First-principles data

With r2SCAN, we obtain for In4AlPSb4 (No. 160) a heat of formation of -0.25 eV/atom.
Calculations on Mo3VS8 (P-6m2) (at 4.5 GPa) with rev-vdW-DF2 yield a ΔV/V_0 of -7.119 %.
With r2SCAN, we obtain for HfSn4S8Se2 (No. 156) a computed band gap E_g of 0.94 eV.
With HSE06, we obtain for MgO (P3m1) (on the lattice of ZnO) a computed band gap E_g of 5.26 eV. Measurements on unstrained MgO (magnesia, Fm-3m) find a band gap of 7.8 eV.
With HLE17, we obtain for C6H15Cl3CuN2O (Pna21) a magnetic moment per atom of 0.04 μ_B/atom.
With r2SCAN, we obtain for Sr2ZrBiO6 (P21/c) (+1.5% uniaxial strain along [010]) a computed band gap E_g of 0.00 eV.
Calculations on YSi2 (yttrium disilicide) (No. 191) (+1.12% shear, axes [1-100] and [11-20]) with rSCAN yield an electronic DOS in a window of about ±0.2 eV centered on the Fermi energy of 0.544 states/eV per atom and a Fermi-surface average of v_F of 7.486 10⁵ m/s.
With r2SCAN, we obtain for Mo2Fe3Al (No. 123) (remark: doubtful) a volume per atom of 12.8 Å³ per atom.